When the B(OH)2-OSi(OH)3 + H3PO4 reaction in water (B–O cleavage, borosilicate glass cluster model) (no further explicit waters, etchant at 1 mol/L, an alternative to the lowest path found, associative path) is calculated with PBE0-D3(BJ)/SMD//B3LYP-D4 (remark: this method missed its lab check), the Gibbs free energy barrier at 25 °C (largest rise from the reactants or any preceding minimum) is 51.8 kJ mol⁻¹.
We ran r2SCAN + T-matrix and Boltzmann transport on Zn in an interstitial position in zincblende aluminum antimonide (charge q = 0, n_def = 1×10²⁰ cm⁻³) (remark: this method missed its lab check) and found that its lattice thermal conductivity at 300 K with defect scattering from force-constant changes only (defect mass neglected) is 28.6 W/mK.
We ran r²SCAN on a missing N atom with added O near the SiO2/Si3N4 interface (z = 1.8 Å into amorphous Si3N4, with z = 0 at interface 1) (remark: one site in one model; not checked against measurements) and found that its binding energy of O relative to a free O atom (positive if bound), charge state -1 before and after binding is 7.85 eV, its energy gain on capture of a free O atom (positive if bound), Fermi level at the centre of the a-Si3N4 gap is 7.92 eV and its O binding energy with EF at the conduction band edge of a-Si3N4 (free-atom reference, positive = bound) is 7.85 eV.
We ran PBEsol on HSE06 geometries on the Si–Ga complex (Si_Zr–Ga_Zr) in baddeleyite (zirconia) (charge 0, spin 1/2, about C1 symmetry, nucleus: Si with 4 O at 1.64 to 1.66 Å, part of the defect, 2.88 Å from the atom with the most spin) (remark: a lower, rearranged state exists) and found that its Voronoi atomic spin population ρ is -0.003 electrons.